Computed values

Crystal, Case, Theory, Remark, Result
"clean NiSi(010) (Pnma setting, b the shortest axis)", "surface Ni atom (bonded to H and 4 Si, and to Si of the adsorbate; 0.1 Å above the adsorbate-free surface's top heavy atom) beside intact adsorbed SiH2(NHtBu)2, coverage 0.44 per nm²", RPBE ΔSCF on r2SCAN+rVV10 geometries, "its lab check passed, but had no case like this; the thin slab distorts; the surface is metastable, as it has a lower form", Ni 2p3/2 core-level shift with respect to the substrate line -0.22 eV
clean Ni(111), "surface Ni atom (bonded to 9 Ni, and to C and Co of the adsorbate; 0.1 Å above the adsorbate-free surface's top heavy atom) beside the adsorbed product of the step CoCp(CO)2 → Co(C5H5)(CO)* + CO*, coverage 1.20 per nm²", r2SCAN ΔSCF on r2SCAN+rVV10 geometries, "its lab check passed, but had no case like this; the product may have lower forms; about the mean of a spin-split line", Ni 2p3/2 core-level shift with respect to the substrate line 0.06 eV; Ni 2p3/2 BE shift from the substrate line (initial-state part only) -0.29 eV; screening component of the substrate-referenced nickel 2p3/2 binding-energy shift 0.35 eV
β-Si3N4 (0001) with surface densities of 6.0 nm⁻² for NH2 and 6.0 nm⁻² for NH, "Ni atom (in C3NiO3; bonded to 3 C, and to N of the surface) of the adsorbed product of the step Ni(CO)4 → Ni(CO)3* + CO, coverage 0.67 per nm²", PBEsol ΔSCF on r2SCAN+rVV10 geometries, not checked against measurements; the product may have lower forms; less sure for a transition metal in a compound, Ni 2p3/2 core-level shift with respect to Ni bound to 4 C atoms in gaseous Ni(CO)4 -3.09 eV